Simulation summary

PuRh3 [Pm-3m]
functional: SOGGA
remark: doubtful: it includes the strain energy of another functional's geometry
enthalpy of formation: -0.20 eV atom⁻¹
lab value: formation enthalpy -198 kJ/mol (298 K, Knudsen effusion mass spectrometry)

GaAlS3 [Cmc21]
functional: PBEsol+D3
remark: doubtful: it includes the strain energy of another functional's geometry
enthalpy of formation: -1.03 eV atom⁻¹